Calculated properties

1. CaAgSCl (R-3m, No. 166), keeping the CaAgSeCl lattice: HSEsol computed VBM–CBM gap 2.75 eV
2. Ti2SSeTe2 (P3m1, No. 156), keeping the Hf2SSeTe2 lattice: HSE06+D3(BJ) computed VBM–CBM gap 0.00 eV
3. Ta2O5 (Cmmm, No. 65), pressurized to 3 GPa: hybrid DFT (HSE06) computed VBM–CBM gap 3.71 eV; vs experiment: Ta2O5 (phase not stated) at ambient pressure: band gap 4.2 eV (300 K)
4. Sc3RuPt2 (C2/m, No. 12): r²SCAN+SOC computed VBM–CBM gap 0.00 eV
5. Mg2Pd3Ga (P-3m1, No. 164), keeping the Mg2Pd3Sn lattice: hybrid DFT (HSE06) computed VBM–CBM gap 0.00 eV
6. PtPd2In (P4/mmm, No. 123): DFT-PBEsol computed VBM–CBM gap 0.00 eV
7. GaAl5P6 (P-4m2, No. 115), pressurized to 4 GPa: M08-SO computed VBM–CBM gap 4.02 eV
8. FeCoNi2 (P4/mmm, No. 123), biaxially strained by -1% in the (001) plane: hybrid DFT (HSE06) computed VBM–CBM gap 0.00 eV